Na4GaI5 [C2/m] by GGA-PBEsol -> hole mass (harmonic mean over directions) 0.996 m_e
BeCdHgSe3 [P3m1], +1% biaxial strain in the (0001) plane by r²SCAN -> hole mass (harmonic mean over directions) 0.214 m_e, energy relative to the unstrained cell 1.178 meV/atom, mean in-plane stress, positive in tension 0.823 GPa
I2Br [C2], uniaxial strain ε = +1% along [100] by rev-vdW-DF2 -> hole mass (harmonic mean over directions) 0.792 m_e, energy relative to the unstrained cell 0.042 meV/atom, uniaxial stress, positive in tension 0.089 GPa
Na3VSSe3 [R3m] by HSE12s (remark: doubtful) -> hole mass (harmonic mean over directions) 4.028 m_e
Cs2AuP [Cmcm] by GGA-PBEsol -> hole mass (harmonic mean over directions) 0.698 m_e, shear modulus (Hill average) 6.47 GPa, Young's modulus (Hill average) 17.48 GPa, Poisson's ratio (Hill average) 0.351, longitudinal speed of sound in a polycrystal 2.145 km/s
MgCd6S7 [R3m], -0.75% (0001) biaxial strain by r²SCAN -> hole mass (harmonic mean over directions) 0.488 m_e, energy relative to the unstrained cell 1.012 meV/atom, mean in-plane stress, positive in tension -0.733 GPa
BaZnMnO4 [Fmm2] by GGA-PBEsol (remark: doubtful: it relaxed to a cell whose proportions differ from the given one's by over 8%) -> hole mass (harmonic mean over directions) 1.648 m_e, largest spin moment on one atom 2.559 μB
LiNaTa2O6 [Amm2] by GGA-PBEsol (remark: doubtful) -> hole mass (harmonic mean over directions) 1.651 m_e
LuRhH6 [R-3m] by r²SCAN -> hole mass (harmonic mean over directions) 0.239 m_e, shear modulus (Hill average) 47.06 GPa, Young's modulus (Hill average) 119.4 GPa, elastic constant C11 169.3 GPa, elastic constant C12 44.96 GPa
P [R-3m] by r²SCAN+D3(BJ) -> hole mass (harmonic mean over directions) 1.626 m_e [observed: P (black phosphorus, Cmce): hole mass 0.166 m_e (single crystal, cyclotron mass, field perpendicular to bc plane, 10.4 meV, cyclotron resonance)]
YSiO [R-3m] by vdW-DF2 -> hole mass (harmonic mean over directions) 0.752 m_e
CsHBr2 [I4/mcm] by r²SCAN (remark: doubtful) -> hole mass (harmonic mean over directions) 1.298 m_e
Sr2HfPtO6 [C2/m], P = 5 GPa by GGA-PBEsol (remark: doubtful) -> hole mass (harmonic mean over directions) 3.264 m_e
C10H6Ga2F4N4 [C2/m], +1.5% uniaxial strain along [001] by r²SCAN+rVV10 (remark: doubtful) -> hole mass (harmonic mean over directions) 3.325 m_e
MgIn2HfN4 [P2/m] by r²SCAN -> hole mass (harmonic mean over directions) 0.489 m_e, median energy of the optical transitions 6.210 eV
YTaBi2O8 [Imm2] by GGA-PBEsol -> hole mass (harmonic mean over directions) 1.985 m_e, shear modulus (Hill average) 62.84 GPa, Young's modulus (Hill average) 166.3 GPa, highest zone-centre vibration of the computed cell 763.6 cm⁻¹, Poisson's ratio (Hill average) 0.323, longitudinal speed of sound in a polycrystal 5.476 km/s